According to vdW-DF2, neutral antisite magnesium on the zinc sublattice (site 3 of 4) in CdMgS6Zn4 in P3m1 (36-atom cell, chemical potentials of the pure elements) (remark: doubtful: it includes the strain energy of another functional's geometry) has a formation energy of -1.22 eV.

According to r2SCAN, a (0001) thin film of Co2Se3 (≈10 Å thick, Co → Mn substitution at the outermost Co sites) (remark: doubtful: the cells may differ in a second way, such as a distortion that only some of them made, so their differences needn't come from the stated change) has a work function of 5.39 eV.

At the HSE06 level, the (110) surface of Sc3Zr in P4/mmm (film thickness 11.3 Å) shows a density of states within about 0.2 eV of the Fermi level of 1.097 states/eV per atom.

At the PET-OMat-S (machine-learned potential) level, Fe substituting for Co in SrCo2Ga3 in Cmcm (1 in 8) (remark: doubtful: it relaxed to a cell whose proportions differ from the given one's by over 8%) shows a substitution energy of 0.30 eV.